First-principles data

When Zn$_{Al}$ in full-Heusler Co$_{2}$FeAl (1 in 8) is calculated with r2SCAN+rVV10, the substitutional energy is 1.46 eV.

When Ir$_{Rh}$ (8-fold site) in Rh$_{3}$NiZn$_{4}$ in #123 (1 in 12) is calculated with GGA-PBEsol, the substitutional energy is 0.53 eV.

We ran SOGGA on Au$_{Hg}$ (site 3 of 4) in CdHg$_{2}$Te$_{3}$ in #156 (1 in 12) and found that its substitutional energy is 0.62 eV.

We ran HSE06 on S$_{As}$ (site 3 of 3) in In$_{8}$P$_{4}$As$_{3}$Sb in #156 (1 in 9) and found that its substitutional energy is 0.29 eV.

We ran r²SCAN on W$_{Pd}$ in fcc Pd (1 in 27) and found that its substitutional energy is -1.34 eV.

We ran AM05 on Zn$_{Al}$ (site 6 of 6) in CoCu$_{3}$Al$_{6}$ in #156 (1 in 18) (remark: doubtful: it includes the strain energy of another functional's geometry) and found that its substitutional energy is 0.06 eV.

We ran N12 on In substituting for Zn in Rh2Zn in I4/mmm (1 in 9) (remark: doubtful: it includes the strain energy of another functional's geometry) and found that its substitutional energy is 0.12 eV.

We ran r²SCAN on H substituting for O (5-fold site) in Ca5Ir3O12 in P-62m (1 in 24) and found that its substitutional energy is 2.41 eV.

When Hf$_{Ca}$ (14-fold site) in Ca$_{3}$Pd$_{2}$ in #148 (1 in 18) is calculated with vdW-DF-C09 (remark: doubtful: it includes the strain energy of another functional's geometry), the substitutional energy is 0.27 eV.

When Ag$_{Zn}$ (next to 2 Ge and 1 Zn) in La$_{2}$Zn$_{3}$Ge in #25 (1 in 12) is calculated with MACE-MPA-0 (machine-learned potential), the substitutional energy is 0.26 eV.

When Li$_{Cu}$ in Pt$_{7}$Cu$_{2}$ in #162 (1 in 6) is calculated with r²SCAN, the substitutional energy is -1.20 eV.

When Zr substituting for La in MgLaSn in P-62m (1 in 9) is calculated with GGA-PBEsol, the substitutional energy is 1.25 eV.

When Hg substituting for Cd in Ag2CdSiS4 in Pmn21 (1 in 4) is calculated with vdW-DF2 (remark: doubtful: it includes the strain energy of another functional's geometry), the substitutional energy is 1.23 eV.

When Zn$_{Pd}$ (12-fold site) in Pd$_{8}$AuSn$_{6}$ in #148 (1 in 16) is calculated with r2SCAN+SOC (remark: doubtful: it includes the strain energy of another functional's geometry), the substitutional energy is -0.20 eV.

When Pt substituting for Co in ThCoSb in F-43m (1 in 8) is calculated with GGA-PBEsol, the substitutional energy is -0.70 eV.

When Ge$_{Al}$ (next to 1 As and 3 Sb) in InAl$_{3}$AsSb$_{3}$ in #38 (1 in 12) is calculated with PET-OMAD-S+D3(BJ) (machine-learned potential), the substitutional energy is 0.65 eV.